orthorhombic Cu$_3$GaLa$_2$ (Fmmm, No. 69) was studied in vdW-DF2, where its density of states N(E) averaged over approximately E$_F$ ± 0.4 eV equals 0.868 states/eV per atom.

Within rSCAN, orthorhombic MoRu$_2$Si$_3$Zr$_3$ (Amm2, No. 38) is found to have a density of states N(E) averaged over approximately E$_F$ ± 0.4 eV of 0.347 states/eV per atom.

The neutral O interstitial (O$_{i}$) in tetragonal NbTa$_8$ (I4/mmm, No. 139) (simulation box of 27 atoms) was studied in hybrid DFT (HSE06), where its density of states N(E) averaged over approximately E$_F$ ± 0.4 eV equals 0.908 states/eV per atom.

Within hybrid DFT (HSE06), Mg replacing Ir (Mg$_{Ir}$) in cubic Ir$_3$Nb (Pm$\bar{3}$m, No. 221) (8.33% Mg doping) is found to have a density of states N(E) averaged over approximately E$_F$ ± 0.4 eV of 0.337 states/eV per atom.

tetragonal HfMoSb (I4/mmm, No. 139) was studied in rSCAN, where its density of states N(E) averaged over approximately E$_F$ ± 0.4 eV equals 0.295 states/eV per atom.

Within DFT (PBEsol), cubic LaMgNi$_4$ (F$\bar{4}$3m, No. 216) is found to have a density of states N(E) averaged over approximately E$_F$ ± 0.4 eV of 0.862 states/eV per atom.

Tl replacing Sn (Tl$_{Sn}$) in orthorhombic CuScSe$_2$SnTe (Cmcm, No. 63) (1-in-6 replacement) was studied in hybrid DFT (HSE06), where its density of states N(E) averaged over approximately E$_F$ ± 0.4 eV equals 0.125 states/eV per atom.

Within hybrid DFT (HSE06), a neutral Sb vacancy in SrCu2SnSb2 (P-3m1) (24-atom cell) is found to have a density of states N(E) averaged over approximately E$_F$ ± 0.4 eV of 0.300 states/eV per atom.

Zn replacing Pt (Zn$_{Pt}$) in orthorhombic AlLaPt (Pnma, No. 62) (1-in-8 replacement) was studied in DFT (PBEsol), where its density of states N(E) averaged over approximately E$_F$ ± 0.4 eV equals 0.626 states/eV per atom.

Within hybrid DFT (HSE06), Hf3Ge2 (P4/mbm) is found to have a density of states N(E) averaged over approximately E$_F$ ± 0.4 eV of 0.497 states/eV per atom.

Within N12-SX, the neutral Mg vacancy (V$_{Mg}$) (next to 4 Ag and 10 Mg) in trigonal Ag$_2$GaMg$_6$ (P$\bar{3}$m1, No. 164) (simulation box of 36 atoms) is found to have a density of states N(E) averaged over approximately E$_F$ ± 0.4 eV of 0.258 states/eV per atom.

Ti5Mo5Ge3Si3 (Cm) was studied in DFT (LDA), where its density of states N(E) averaged over approximately E$_F$ ± 0.4 eV equals 0.585 states/eV per atom.

I replacing Cl (I$_{Cl}$) in tetragonal BaBi$_4$Cl$_2$O$_6$ (I4/mmm, No. 139) (1-in-4 replacement) was studied in r2SCAN+D3(BJ), where its density of states N(E) averaged over approximately E$_F$ ± 0.4 eV equals 0.129 states/eV per atom.

tetragonal Al$_3$Cu$_3$NbTa (P4mm, No. 99) was studied in hybrid DFT (HSE06), where its density of states N(E) averaged over approximately E$_F$ ± 0.4 eV equals 0.399 states/eV per atom.

Within DFT (PBEsol), the neutral Fe vacancy (V$_{Fe}$) (next to 8 Fe) in cubic Fe$_3$Ir (Fm$\bar{3}$m, No. 225) (simulation box of 32 atoms) is found to have a density of states N(E) averaged over approximately E$_F$ ± 0.4 eV of 0.919 states/eV per atom, a near-E$_F$ spin polarization of 0.48 %, a net spin magnetic moment per cell of 67.17 μB and a max. atomic spin moment m$_s$ of 2.780 μB.

W replacing Nb (W$_{Nb}$) in rhombohedral C$_4$NbTa$_2$V (R$\bar{3}$m, No. 166) (1-in-4 replacement) was studied in rev-vdW-DF2, where its density of states N(E) averaged over approximately E$_F$ ± 0.4 eV equals 0.392 states/eV per atom.

Within hybrid DFT (HSE06), the neutral Au vacancy (V$_{Au}$) in orthorhombic AuGaSnZr (Pmmm, No. 47) (simulation box of 32 atoms) is found to have a density of states N(E) averaged over approximately E$_F$ ± 0.4 eV of 0.365 states/eV per atom.

Within MS0, Cl substituting for N in CaRhN (P4/mmm) (1 in 8) is found to have a density of states N(E) averaged over approximately E$_F$ ± 0.4 eV of 0.401 states/eV per atom.

Within DFT (r2SCAN), a neutral Cu vacancy (site 3 of 3) in RuCu3Al8 (C222) (36-atom cell) is found to have a density of states N(E) averaged over approximately E$_F$ ± 0.4 eV of 0.391 states/eV per atom.

Ru2Cu7Al3 (P3m1) was studied in rev-vdW-DF2, where its density of states N(E) averaged over approximately E$_F$ ± 0.4 eV equals 0.504 states/eV per atom.

Ga substituting for In in La4InTe3 (I4/mmm) (1 in 4) was studied in rev-vdW-DF2, where its density of states N(E) averaged over approximately E$_F$ ± 0.4 eV equals 0.443 states/eV per atom.

trigonal C$_3$Mo$_2$NbW$_3$ (P3m1, No. 156) was studied in hybrid DFT (HSE06), where its density of states N(E) averaged over approximately E$_F$ ± 0.4 eV equals 0.348 states/eV per atom.

rhombohedral Ag$_2$Al$_3$Cu$_2$ (R3m, No. 160) was studied in hybrid DFT (HSE06), where its density of states N(E) averaged over approximately E$_F$ ± 0.4 eV equals 0.223 states/eV per atom.

Se substituting for P in Ba5Bi2P (P-1) (1 in 4) was studied in DFT (r2SCAN), where its density of states N(E) averaged over approximately E$_F$ ± 0.4 eV equals 0.602 states/eV per atom.

Within DFT (r2SCAN), neutral antisite In on the Au sublattice (In$_{Au}$) (next to 6 Au, 1 In, 3 Mg and 4 Sc) in rhombohedral Au$_4$InMgSc$_2$ (R$\bar{3}$m, No. 166) (simulation box of 32 atoms) is found to have a density of states N(E) averaged over approximately E$_F$ ± 0.4 eV of 0.433 states/eV per atom.

Within vdW-DF, tetragonal Ca$_4$Ir (I4$_1$/amd, No. 141) is found to have a density of states N(E) averaged over approximately E$_F$ ± 0.4 eV of 0.577 states/eV per atom.

Sn6AsTe3S2 (C2/m) was studied in hybrid DFT (HSE06), where its density of states N(E) averaged over approximately E$_F$ ± 0.4 eV equals 0.266 states/eV per atom.

Within hybrid DFT (HSE06), Cu replacing Co (Cu$_{Co}$) in Heusler AlCo$_2$Nb (Fm$\bar{3}$m, No. 225) (25% Cu doping) is found to have a density of states N(E) averaged over approximately E$_F$ ± 0.4 eV of 0.327 states/eV per atom, a near-E$_F$ spin polarization of -7.45 %, a net spin magnetic moment per cell of 4.066 μB and a max. atomic spin moment m$_s$ of 1.724 μB.

Al replacing Si (Al$_{Si}$) in tetragonal Si$_2$Ta$_2$Ti (P4/mbm, No. 127) (1-in-12 replacement) was studied in vdW-DF-cx, where its density of states N(E) averaged over approximately E$_F$ ± 0.4 eV equals 0.326 states/eV per atom.

The neutral Fe vacancy (V$_{Fe}$) in trigonal AsFeNi (P31m, No. 157) (simulation box of 27 atoms) was studied in BEEF-vdW (remark: not the ground state), where its density of states N(E) averaged over approximately E$_F$ ± 0.4 eV equals 0.793 states/eV per atom, its near-E$_F$ spin polarization equals -33.35 %, its net spin magnetic moment per cell equals 18.88 μB and its max. atomic spin moment m$_s$ equals 2.559 μB.

Within vdW-DF3-opt1, Ga replacing Pb (Ga$_{Pb}$) (site 2 of 2) in rhombohedral IrLiO$_6$Pb$_2$ (R3, No. 146) (1-in-8 replacement) is found to have a density of states N(E) averaged over approximately E$_F$ ± 0.4 eV of 0.388 states/eV per atom.

The neutral Ni vacancy (V$_{Ni}$) in cubic AuNi$_4$Yb (F$\bar{4}$3m, No. 216) (simulation box of 24 atoms) was studied in AM05 (remark: 4f moments left out), where its density of states N(E) averaged over approximately E$_F$ ± 0.4 eV equals 1.384 states/eV per atom, its near-E$_F$ spin polarization equals -21.54 % and its max. atomic spin moment m$_s$ equals 0.311 μB.